Simulation summary

crystal, system, functional, remark, segregation energy from a substitutional site in bulk RhAl (negative if bound) [eV]
ruthenium atom replacing aluminum at the Σ3 [1-10](112) symmetric tilt grain boundary in RhAl of CsCl type, "substituting for Al 1.3 Å from the boundary plane, one solute atom per 0.87 nm²", r2SCAN, "not checked against measurements; a lower, rearranged form isn't counted", -0.92